At the rev-vdW-DF2 level, CH3N(CH3)CH2C(CH3)O adsorbed on Al/Cu-terminated θ-CuAl2(101) shows a zero-point energy change on adsorption of 0.07 eV, a net Bader charge on the adsorbate of -1.38 e, a work function change on adsorption (one adsorbate per 1.41 nm²) of -0.93 eV and a highest harmonic wavenumber of the adsorbate of 3040 cm-1.
According to rev-vdW-DF2, adsorbed CH3N(CH3)CHCH2 on Al-terminated Ni2Al3(10-11) has a zero-point energy change on adsorption of 0.03 eV, a net Bader charge on the adsorbate of -1.50 e, a work function change on adsorption (one adsorbate per 1.21 nm²) of -0.49 eV and a highest harmonic wavenumber of the adsorbate of 3018 cm-1.
According to rev-vdW-DF2, ZrBr3* on Al-terminated D0₂₃ (tI16) ZrAl3(110) has a zero-point energy change on adsorption of 0.02 eV, a net Bader charge on the adsorbate of -0.71 e, a work function change on adsorption (one adsorbate per 1.47 nm²) of 0.17 eV and a highest harmonic wavenumber of the adsorbate of 239 cm-1.
According to rev-vdW-DF2, Al(C2H5)2(hfac) adsorbed on Al/Cu-terminated η2-CuAl(001) (axes b < c < a) (hfac: hexafluoroacetylacetonate) has a zero-point energy change on adsorption of -0.03 eV, a net Bader charge on the adsorbate of -1.85 e, a work function change on adsorption (one adsorbate per 1.48 nm²) of 0.26 eV and a highest harmonic wavenumber of the adsorbate of 3095 cm-1.